When a (11-20) slab of trigonal Cd2SnS2Se [#156] (9.9 Å slab) is calculated with hybrid DFT (HSE06), the computed bandgap energy is 0.94 eV. When a neutral Sn-on-Ge antisite in Sn7Ge2Si7 [P2] (32-atom cell) is calculated with DFT (r2SCAN), the near-Fermi-level density of states (DOS, window half-width ≈ 0.4 eV) is 0.032 states/eV per atom. When a neutral missing Ge atom (VGe) (5-fold site) in tetragonal La2Au4AgGe3 [#115] (30-site supercell) is calculated with HISS, the near-Fermi-level density of states (DOS, window half-width ≈ 0.4 eV) is 0.339 states/eV per atom. We ran PET-OMAD-S (machine-learned potential) on Ca3Cu3As2Sb [P-62m] and found that its V/N is 19.1 Å3/atom. We ran HSE12 on a neutral missing Te atom (VTe) (site 1 of 4) in monoclinic AsTe2 [#4] (36-site supercell) (remark: doubtful) and found that its computed maximum gap around the Fermi energy is 0.607 eV and its computed highest occupied to lowest unoccupied eigenvalue gap is 0.607 eV. When a neutral Be vacancy (12-fold site) in Be17Hf2 [R-3m] (38-atom cell) is calculated with DFT (PBEsol), the near-Fermi-level density of states (DOS, window half-width ≈ 0.4 eV) is 0.189 states/eV per atom. We ran DFT (r2SCAN) on a neutral missing C atom (VC) in tetragonal LaY2AlC [#123] (40-site supercell) and found that its near-Fermi-level density of states (DOS, window half-width ≈ 0.4 eV) is 0.466 states/eV per atom. When cubic LaOH [#216] is calculated with OFR2 (remark: doubtful: it includes the strain energy of another functional's geometry), the formation energy is -2.33 eV/atom. We ran DFT (PBEsol) on In substituting for Mg in BaMgAg [Pnma] (1 in 8) and found that its near-Fermi-level density of states (DOS, window half-width ≈ 0.4 eV) is 0.666 states/eV per atom. We ran DFT (PBEsol) on a (0 1 0) slab of orthorhombic Ag4CuIn [#38] (4.4 Å slab) and found that its surface energy is 1.07 J m⁻². When a neutral missing P atom (VP) (site 4 of 5) in monoclinic Ga3Al5P5As3 [#8] (32-site supercell) is calculated with PBEsol+D3(BJ) (remark: doubtful: the moment doesn't fit the electron count, so bands are partly filled on this k-mesh), the net spin magnetic moment per cell is 0.775 Bohr magnetons and the highest spin moment of any atom is 0.059 Bohr magnetons. We ran r²SCAN+SOC on a (1 1 0) slab of tetragonal LaYGa2 [#123] (20.5 Å slab) and found that its near-Fermi-level density of states (DOS, window half-width ≈ 0.2 eV) is 0.523 states/eV per atom. When stannite Cu2MnSnSe4 is calculated with r²SCAN+rVV10, the near-Fermi-level density of states (DOS, window half-width ≈ 0.4 eV) is 0.105 states/eV per atom, the electron spin polarization in an energy window around EF is 35.31 % and the highest spin moment of any atom is 4.396 Bohr magnetons. We ran hybrid DFT (HSE06) on a neutral missing S atom (VS) (site 3 of 4) in monoclinic Bi5S7 [#12] (S-rich case, periodic cell with 36 atoms) (remark: doubtful: it includes the strain energy of another functional's geometry) and found that its energy of formation is 0.75 eV. When triclinic Ba4SnSi3Ge4 [#1] is calculated with DFT (r2SCAN), the formation energy is -0.52 eV/atom. We ran HSE03 on a (0 1 0) slab of monoclinic HgZn2Se3 [#9] (12.3 Å slab) and found that its ionization potential is 6.00 eV. We ran hybrid DFT (HSE06) on YScAl2N4 [R3m] and found that its formation energy is -1.44 eV/atom. When a vanadium-on-Ta substitution (13-fold site) in a sheet of Ta2S (V doping level: 6.25%) is calculated with DFT (PBEsol) (remark: doubtful), the vacuum work function is 4.03 eV. We ran DFT (r2SCAN) on Li2UTe3 [C2/m] and found that its magnetization M is 0.33 μB per atom. We ran HISS on a (0 1 0) slab of orthorhombic Ba5RhAu2 [#55] (13.4 Å slab) (remark: doubtful: it includes the strain energy of another functional's geometry) and found that its surface energy is 0.19 J m⁻². When a free-standing 2D crystal of monoclinic ZrPt2S6 [#12] (thickness of 2 layers) is calculated with HSE06+D3 (remark: doubtful: the cells may differ in a second way, such as a distortion that only some of them made, so their differences needn't come from the stated change), the computed bandgap energy is 2.05 eV. When a (0 1 0) slab of monoclinic Hf3PTe3 [#11] (9.6 Å slab) is calculated with r²SCAN+SOC, the near-Fermi-level density of states (DOS, window half-width ≈ 0.2 eV) is 0.407 states/eV per atom. When a neutral In-on-P antisite in In5GaP4Sb2 [C222] (24-atom cell) is calculated with DFT (r2SCAN), the average outward displacement of the defect's nearest neighbors is 0.166 angstrom and the maximum host-atom displacement Δr_max is 0.237 angstrom. When a sheet of TiHf2S6 [P-31m] (1 layer) is calculated with DFT (r2SCAN) (remark: doubtful: it includes the strain energy of another functional's geometry), the formation energy is -1.70 eV/atom.